Computed values

At the PET-OMat-S (machine-learned potential) level, GaSiP [R3m] shows a volume of 20.7 Å³/atom.
At the DFT (r2SCAN) level, BaCaCuZn4Ge3 [P-4m2] (biaxial ε∥ = -1.5%, (001) plane) shows a density of states within about 0.4 eV of the Fermi level of 0.291 states/eV per atom, an energy relative to the unstrained cell of 2.468 meV/atom and a mean in-plane stress, positive in tension of -1.565 GPa.
At the r2SCAN+D3(BJ) level, MgZn5SiO8 [Immm] (on the lattice of Zn5CdSiO8) shows a calculated smallest direct gap of 1.992 eV.
According to MACE-MPA-0 (machine-learned potential), Rh4PdSi2 [R-3m] has a lowest optical phonon at the zone centre (negative if imaginary) of 113.5 cm⁻¹.
According to DFT (r2SCAN), In7GaP2As6 [Pmm2] has a volume of 27.0 Å³/atom.
According to DFT (PBEsol), Mg2ZnGeO4 [C2/m] has a lowest optical phonon at the zone centre (negative if imaginary) of -77.47 cm⁻¹, an onset of strong absorption (10 per μm) of 2.720 eV, a reflectance at 589 nm of 20.39 %, a refractive index at 589 nm of 2.646, an extinction coefficient at 589 nm of 0.000 and a refractive index at 193 nm of 1.860.
At the MACE-MPA-0 (machine-learned potential) level, InAl3P3Sb [Pmm2] shows a volume of 24.1 Å³/atom.
According to rSCAN, TiSn3S6Te2 [P3m1] has a density of states within about 0.4 eV of the Fermi level of 0.276 states/eV per atom.
According to DFT (PBEsol), Ba2CoOsO6 [Fm-3m] (remark: not the ground state) has a lowest optical phonon at the zone centre (negative if imaginary) of 121.4 cm⁻¹.
According to DFT (PBEsol), ZnO2 [Pa-3] has a reflectance at 589 nm of 13.88 %, a refractive index at 589 nm of 2.188, an extinction coefficient at 589 nm of 0.000, a refractive index at 193 nm of 2.130 and an extinction coefficient at 193 nm of 0.573.
At the DFT (PBEsol) level, SrRuO3 [Imma] (-1% biaxial strain in the (010) plane) shows a calculated band gap of 0.00 eV. As measured, unstrained SrRuO3 (phase not stated) has a band gap of 0 eV (metallic, no gap).
According to DFT (r2SCAN), LuSc3O6 [R-3] has a median energy of the optical transitions of 8.453 eV.
At the DFT (PBEsol) level, HgCd7S6Se2 [P3m1] shows a median energy of the optical transitions of 4.694 eV and a hole mass (harmonic mean over directions) of 0.217 m_e.
According to DFT (PBEsol), SmCo2P2 [I4/mmm] (+1.6% uniaxial strain along [001]) has a density of states within about 0.2 eV of the Fermi level of 2.127 states/eV per atom, a spin polarisation near the Fermi level of 80.28 %, a largest spin moment on one atom of 5.317 μB, an energy relative to the unstrained cell of 1.213 meV/atom and a uniaxial stress, positive in tension of 1.373 GPa.
According to r2SCAN+rVV10, Pd6CuAl2 [Fmmm] has a formation energy of -0.62 eV/atom.
At the DFT (r2SCAN) level, PbTi2SnO6 [Amm2] shows a volume of 13.4 Å³/atom.
At the DFT (r2SCAN) level, SrCaCu4O6 [P21/m] shows a bulk modulus of 62 GPa.
According to DFT (r2SCAN), Li2CdGeS4 [I-42m] (remark: doubtful) has a hole mass (harmonic mean over directions) of 0.713 m_e.
At the CHGNet 0.3.0+D3(BJ) (machine-learned potential) level, SnGeO4 [Cmmm] (biaxial ε∥ = -2.4%, (100) plane) shows a volume of 10.6 Å³/atom.
At the EAM (force field) level, FePd6Au [P4/mmm] shows an elastic constant C44 of 71.10 GPa, a Poisson's ratio (Hill average) of 0.381, a longitudinal speed of sound in a polycrystal of 4.481 km/s, a transverse speed of sound in a polycrystal of 1.962 km/s and an elastic Debye temperature of 269.6 K.
According to DFT (PBEsol), SrCaMg4Al4N8 [P1] has a volume of 12.1 Å³/atom.
According to SevenNet-0+D3(BJ) (machine-learned potential), Cu2MnSnS4 [Fmm2] has a formation energy of -0.50 eV/atom.
At the SevenNet-l3i5 (machine-learned potential) level, IrCo3Pt [R3m] shows an elastic constant C44 of 72.60 GPa, a Poisson's ratio (Hill average) of 0.334, a longitudinal speed of sound in a polycrystal of 5.006 km/s, a transverse speed of sound in a polycrystal of 2.502 km/s and an elastic Debye temperature of 355.6 K.
At the SevenNet-0 (machine-learned potential) level, PbSnBeSe3 [P21/m] shows a volume of 27.6 Å³/atom.
According to GW (G₀W₀@r2SCAN), a sheet of HfZrTi2Se8 (+0.5% uniaxial strain in its plane, at right angles to a shortest lattice vector) has a calculated smallest direct gap of 1.013 eV.
According to MACE-MPA-0 (machine-learned potential), WMn4Al [F-43m] has a volume of 12.3 Å³/atom.
At the MS1 level, SnGeSi4 [P-3m1] shows a volume of 22.7 Å³/atom.
At the r2SCAN+D3(BJ) level, W3VSe8 [P-6m2] shows a largest spin moment on one atom of 1.072 μB.
At the DFT (PBEsol) level, Cd2Hg3ZnS6 [Cm] (remark: doubtful: the gap is so narrow that the bands may be inverted) shows an electron effective mass of 0.05 m_e.
At the DFT (PBEsol) level, Fe2Mo [P6_3/mmc] (biaxial ε∥ = -0.75%, (11-20) plane) shows a magnetic moment of 0.41 μB/atom.
At the WC level, Ca2Ga2O5 [Ima2] (+2.4% [010] uniaxial strain, lateral dimensions fixed) shows a calculated smallest direct gap of 2.030 eV.
According to AM05, IrPt4Ni3 [I4/mmm] has a magnetic moment of 0.28 μB/atom.